{"formula": "intermetallic LuMg5Pd3Zn3", "sg": "Imm2", "xc": "HSE06", "formation energy [eV per atom]": -0.50}
{"formula": "Pt2Rh3Al5", "sg": "P4/mmm", "xc": "optB86b-vdW", "density of states within about 0.2 eV of the Fermi level [states/eV per atom]": 0.416}
{"formula": "titanium molybdenum silicide Ti3MoSi2", "sg": "P-3m1", "case": "cell parameters taken from Ti3MoAl2", "xc": "revTPSS", "calculated band gap [eV]": 0.00}
{"formula": "intermetallic MnOsAl", "sg": "P4/nmm", "case": "-1% axial strain in the [100] direction", "xc": "PBEsol+SOC", "density of states within about 0.2 eV of the Fermi level [states/eV per atom]": 0.881}
{"formula": "intermetallic Co3Pt6Ni2Pd", "sg": "P-1", "xc": "HSE06", "net magnetic moment [μB per atom]": 0.86}
{"formula": "Zr4AlC2P", "sg": "P-6m2", "xc": "PBEsol", "lowest optical phonon at the zone centre (negative if imaginary) [cm⁻¹]": 89.77, "resistivity from phonons at 300 K (in the basal plane) [μΩ cm]": 25.08, "resistivity from phonons at 300 K (along c) [μΩ cm]": 124.2, "electron-phonon coupling constant λ": 0.448, "electrons' mean free path at 300 K [nm]": 4.706}
{"formula": "cubic InN", "case": "-3% (110) biaxial strain", "lab value": "unstrained InN (cubic, F-43m): density 6.97 g/cm³ (X-ray)", "xc": "r2SCAN", "density [g/cm³]": 7.092, "mean distance to the nearest neighbour [Å]": 2.135, "shortest distance from In to its first shell of neighbours [Å]": 2.135, "longest distance from In to its first shell of neighbours [Å]": 2.149, "strain normal to the (110) plane [%]": 2.644}
{"formula": "Zn2SnSiP4", "sg": "I-4", "xc": "r2SCAN+rVV10", "calculated band gap [eV]": 1.55}
{"formula": "intermetallic Sc4TiVNi6", "sg": "C2/m", "case": "pressurized to 5 GPa", "xc": "BEEF-vdW", "density of states within about 0.4 eV of the Fermi level [states/eV per atom]": 0.990}
{"formula": "intermetallic VMo3", "sg": "Immm", "xc": "WC", "volume [Å³ per atom]": 14.9}
{"formula": "magnesium cadmium mercury telluride Mg2Cd3HgTe6", "sg": "P3m1", "xc": "mBEEF", "mean electron effective mass [electron masses]": 0.09}
{"formula": "strontium magnesium copper silicide SrMgCu2Si2", "sg": "P-3m1", "xc": "PET-OMat-S (machine-learned potential)", "lowest optical phonon at the zone centre (negative if imaginary) [cm⁻¹]": 96.73}
{"formula": "cadmium zinc sulfide Cd6ZnS7", "sg": "R3m", "xc": "HSE06", "calculated band gap [eV]": 2.24}
{"formula": "CaRh2TlSn", "sg": "I4mm", "case": "at 5 GPa", "xc": "HSE12s", "volume [Å³ per atom]": 20.9}
{"formula": "TlMgAlI2Br4", "sg": "C2", "xc": "PBEsol", "lowest optical phonon at the zone centre (negative if imaginary) [cm⁻¹]": 28.97, "mean electronic relative permittivity": 4.227, "long-wavelength refractive index (mean over directions)": 2.056}
{"formula": "MnP-type IrSi", "sg": "Pnma", "lab value": "formation enthalpy -134 kJ/mol (298 K)", "xc": "PBEsol", "formation energy [eV per atom]": -0.73}
{"formula": "yttrium platinum palladium silicide Y2Pt3PdSi2", "sg": "P3m1", "case": "cell parameters taken from Y2Pt3PdGa2", "xc": "r2SCAN", "mean distance to the nearest neighbour [Å]": 2.689, "mean distance from the Si site to its 6 nearest neighbours [Å]": 2.606}
{"formula": "zinc sulfide ZnS", "sg": "P6_3mc", "lab value": "ZnS (phase not stated): electronic permittivity 5.07 (square of refractive index, labelled sodium D line), refractive index 2.35 (at 589 nm, 293 K); ZnS (wurtzite, P63mc): size of the birefringence 0.004 (single crystal, at 1400 nm)", "xc": "PBEsol", "lowest optical phonon at the zone centre (negative if imaginary) [cm⁻¹]": 19.96, "mean electronic relative permittivity": 6.088, "long-wavelength refractive index (mean over directions)": 2.467, "birefringence (extraordinary less ordinary index)": 0.003}
{"formula": "potassium hafnium iodide K2HfI6", "sg": "R-3", "xc": "rVV10", "lowest optical phonon at the zone centre (negative if imaginary) [cm⁻¹]": 13.52}
{"formula": "vanadium ruthenium cobalt silicide VRuCoSi3", "sg": "R3m", "xc": "HSE06", "bulk modulus [GPa]": 196}
{"formula": "AgNCO", "sg": "Cmcm", "case": "(100) in-plane biaxial strain of +2%, no out-of-plane cell relaxation", "xc": "LDA", "remark": "doubtful: it relaxed to a cell whose proportions differ from the given one's by over 8%", "lowest optical phonon at the zone centre (negative if imaginary) [cm⁻¹]": 14.62}
{"formula": "K6O2Se", "sg": "P-31m", "xc": "SevenNet-l3i5 (machine-learned potential)", "shear modulus (Hill average) [GPa]": 10.21, "Young's modulus (Hill average) [GPa]": 26.84, "elastic constant C11 [GPa]": 42.32, "elastic constant C12 [GPa]": 21.39, "elastic constant C13 [GPa]": 15.86, "elastic constant C33 [GPa]": 31.00}
{"formula": "Cd2Zn2SeTe3", "sg": "R3m", "xc": "r2SCAN", "remark": "without LO-TO splitting", "highest zone-center phonon frequency [cm⁻¹]": 195}
{"formula": "MgAg2GeSe4", "sg": "I-42m", "case": "on the lattice of MgAg2SnSe4", "xc": "r2SCAN", "lowest optical phonon at the zone centre (negative if imaginary) [cm⁻¹]": 40.80}
{"formula": "intermetallic Zr2TaIr", "sg": "Cmmm", "xc": "HSE06", "volume [Å³ per atom]": 18.9}
{"formula": "intermetallic W2RuAl", "sg": "Cmmm", "xc": "SOGGA11", "density of states within about 0.2 eV of the Fermi level [states/eV per atom]": 0.814}
{"formula": "BaTl2As2", "sg": "R-3m", "xc": "PET-OMat-S (machine-learned potential)", "elastic constant C44 [GPa]": 18.87, "Poisson's ratio (Hill average)": 0.247, "longitudinal speed of sound in a polycrystal [km/s]": 2.833, "transverse speed of sound in a polycrystal [km/s]": 1.643, "elastic Debye temperature [K]": 168.5}
{"formula": "TaSn2S2Se4", "sg": "P3m1", "xc": "r2SCAN+rVV10", "remark": "without LO-TO splitting", "highest zone-center phonon frequency [cm⁻¹]": 339}
{"formula": "CsKCa2P2", "sg": "P4mm", "xc": "r2SCAN", "lattice constant a [Å]": 5.059, "lattice constant c [Å]": 7.823, "density [g/cm³]": 2.605, "mean distance to the nearest neighbour [Å]": 3.086}
{"formula": "intermetallic NiCuZnAl", "sg": "F-43m", "xc": "r2SCAN", "density of states within about 0.2 eV of the Fermi level [states/eV per atom]": 0.318, "mean Fermi velocity [10⁵ m/s]": 9.561}
{"formula": "silver rhodium sulfide AgRhS2", "sg": "P3m1", "xc": "SevenNet-l3i5 (machine-learned potential)", "energy relative to the R-3m structure [meV/atom]": 62.24}
{"formula": "TiGeO4", "sg": "I-4m2", "case": "-1.2% (110) biaxial strain", "xc": "SevenNet-l3i5 (machine-learned potential)", "volume [Å³ per atom]": 11.3}